When I₂KTl (space group R3m) is calculated with HSE, the elastic stiffness constant C13 is 9.25 GPa, the elastic stiffness constant C33 is 24.04 GPa, the elastic stiffness constant C44 is 7.10 GPa, the Poisson's ratio (Voigt–Reuss–Hill average) is 0.310, the aggregate compressional wave velocity V_P is 2.068 km/s and the transverse elastic wave velocity in the polycrystal is 1.085 km/s.

When AuInPd2 (space group P4/mmm) is calculated with HSE, the bulk modulus is 143 GPa.

When Fe7Ni (space group Im-3m) is calculated with HSEsol (remark: without LO-TO splitting), the highest-frequency Γ mode without LO–TO splitting is 301 cm⁻¹.

We ran GGA-PBEsol on GaGeRu₂ (space group P4/mmm) and found that its Debye temperature (elastic) is 396.4 K.

When AgH₂K (space group R3m) is calculated with GGA-PBEsol, the electron effective mass m* is 0.40 mₑ.

When vacancy-ordered double perovskite Br₆Rb₂Sn (space group Fm3̄m) (+1.5% biaxial strain in the (001) plane) is calculated with r²SCAN, the mass per unit volume is 4.052 g/cm³, the average nearest-neighbor distance is 2.885 Å, the shortest Br–X distance (X in the first shell) is 2.615 Å, the distance from Br to its farthest first-shell neighbor is 2.629 Å and the out-of-plane strain ε_⊥ for the (001) orientation is -1.574 %.

When MgMnNi4Au2N2 (space group I4/mmm) (-1% biaxial strain in the (100) plane) is calculated with r²SCAN+rVV10 (remark: not the ground state), the density of states N(E) averaged over approximately E_F ± 0.2 eV is 0.448 states/eV per atom, the spin polarization near the Fermi level is -3.82 %, the maximum atom-resolved spin moment is 3.168 Bohr magnetons, the ΔE vs. the undeformed cell is 2.125 meV/atom and the mean in-plane stress σ_∥ (positive = tensile) is -3.034 GPa.

We ran PBE0 on I₆KLaNa₂ (space group R3) (+1% biaxial strain in the (0001) plane) and found that its calculated band gap E_g is 5.26 eV.

We ran r²SCAN on HgPb₂Sn₂Te₅ (space group Cm) and found that its frequency of the lowest Γ-point optical mode (negative values denote imaginary frequencies) is 13.36 cm⁻¹.

We ran r²SCAN on ordered In₀.₂Al₀.₈As₀.₂Sb₀.₈ (space group R3m) and found that its harmonic average of the effective mass of holes over crystal directions is 0.185 mₑ.

We ran PET-MAD-S 1.6 (machine-learned potential) on B₂Ga₂InP₅ (space group R3m) and found that its elastic stiffness constant C44 is 56.52 GPa, its Poisson's ratio (Voigt–Reuss–Hill average) is 0.241, its estimated Vickers hardness (empirical correlation) is 9.010 GPa, its aggregate compressional wave velocity V_P is 6.555 km/s, its transverse elastic wave velocity in the polycrystal is 3.831 km/s and its Debye temperature (elastic) is 486.4 K.

We ran DFT-LDA on MgAl2GeN4 (space group I-42m) (remark: doubtful) and found that its harmonic average of the effective mass of holes over crystal directions is 0.716 mₑ.

We ran GGA-PBEsol on HfNbCSi (space group Pmn21) and found that its mass per unit volume is 8.776 g/cm³, its average nearest-neighbor distance is 2.292 Å, its cell parameter a is 3.090 Å, its b lattice parameter is 6.983 Å, its lattice parameter c is 5.463 Å and its average Nb-site bond length (6 nearest neighbors) is 2.447 Å.

We ran HISS on Al₆AuBa₂Cu (space group R3̄m) and found that its calculated band gap E_g is 0.00 eV.

When MoPd₅ (space group Cmmm) is calculated with GGA-PBEsol, the bulk modulus is 221 GPa.

We ran HSE06+D3 on Bi₄S₃Sb₂ (space group P3̄m1) (+1.5% biaxial strain in the (0001) plane) and found that its frequency of the lowest Γ-point optical mode (negative values denote imaginary frequencies) is -73.49 cm⁻¹.

We ran HSE on Hg₂PbSSe₂ (space group P3m1) and found that its electron effective mass m* is 0.13 mₑ.

We ran AM05 on Co₂Cu₂NiPt (space group P4/mmm) (+1% biaxial strain in the (001) plane) and found that its density of states N(E) averaged over approximately E_F ± 0.2 eV is 1.188 states/eV per atom, its spin polarization near the Fermi level is -69.81 %, its maximum atom-resolved spin moment is 1.661 Bohr magnetons, its ΔE vs. the undeformed cell is 1.587 meV/atom and its mean in-plane stress σ_∥ (positive = tensile) is 1.921 GPa.

We ran r²SCAN on SSe₂Sn₂Zn (space group P3m1) and found that its mass per unit volume is 4.304 g/cm³, its average nearest-neighbor distance is 2.577 Å, its cell parameter a is 3.900 Å, its lattice parameter c is 28.86 Å and its average Sn-site bond length (4 nearest neighbors) is 3.009 Å.

We ran TM on Ir₂O₈TaV (space group Immm) and found that its density of states N(E) averaged over approximately E_F ± 0.4 eV is 0.341 states/eV per atom, its spin polarization near the Fermi level is 19.63 % and its maximum atom-resolved spin moment is 1.092 Bohr magnetons.

When ordered LiSn₀.₅Ge₀.₅SeS (space group Cm) is calculated with BEEF-vdW, the volume per atom is 23.9 Å3/atom.

When Ge₂Pd (space group Pnnm) is calculated with r²SCAN+rVV10, the volume per atom is 17.4 Å3/atom.

When BeMg3S3Se (space group R3m) is calculated with GGA-PBEsol, the Debye temperature (elastic) is 318.6 K.

We ran optB88-vdW on Al₃Nb₂ (space group P4/m) and found that its volume per atom is 16.5 Å3/atom.